First-principles data

PW91 predicts that orthorhombic HfZrGe2Si2 (#22) has a density of states within about 0.4 eV of the Fermi level of 0.325 states/eV per atom.
PBEsol gives a neutral vacancy on the Al sublattice in rhombohedral CoCu2Al (#166) (36-atom cell) a density of states within about 0.4 eV of the Fermi level of 0.683 states/eV per atom, a spin polarisation near the Fermi level of -46.34 %, a net spin moment of the cell of 14.13 μB and a largest spin moment on one atom of 1.635 μB.
PBEsol predicts that a (110) film of GaAs (about 8 Å thick, with Sb for the outermost As) has a mean distance to the nearest neighbour of 2.469 Å, a height between the outermost atoms of 7.014 Å and a distance from a replaced site to the nearest atom of the rest of the film of 2.577 Å.
PBE+D3 predicts that a Pb substitutional on In (site 1 of 2) in tetragonal In2GaAlN4 (#82) (1 in 8) (remark: doubtful) has a net spin moment of the cell of 0.102 μB and a largest spin moment on one atom of 0.017 μB.
PBEsol gives a neutral Ga vacancy in GaAl3As3Bi (R3m) (32-atom cell) (remark: doubtful: the moment doesn't fit the electron count, so bands are partly filled on this k-mesh) a net spin moment of the cell of 0.778 μB and a largest spin moment on one atom of 0.062 μB.
PBE predicts that monoclinic ZrGeSi4N8 (#6) (remark: doubtful: the cell and its end members may not have kept one structure) has an energy of mixing from GeSi2N4 and ZrSi2N4 in the Pm structure of 19.54 meV/atom.
PW91 predicts that trigonal Cu2Al3 (#164) has a density of states within about 0.2 eV of the Fermi level of 0.256 states/eV per atom.
r2SCAN gives a neutral vacancy on the Ga sublattice (site 1 of 3) in trigonal Ga3Al3N5P (#156) (36-atom cell, from the pure elements) a formation energy of 4.50 eV.
PBEsol gives Li2TiMoO6 (R3) (remark: doubtful) an electron effective mass of 1.39 electron masses.
PW91 gives the neutral Li interstitial in monoclinic HfZr2TiO8 (#6) (24-atom cell) a net spin moment of the cell of 1 μB and a largest spin moment on one atom of 0.713 μB.
PBEsol predicts that a neutral Zr antisite on the Hf site in hexagonal ordered Hf0.2Zr0.8 (#187) (40-atom cell, Hf-rich) has a formation energy of 0.02 eV.
PBEsol gives triclinic AsP3Nb4O16 (#1) an energy of mixing from AsNbO4 and PNbO4 in the Pna21 structure of -3.074 meV/atom.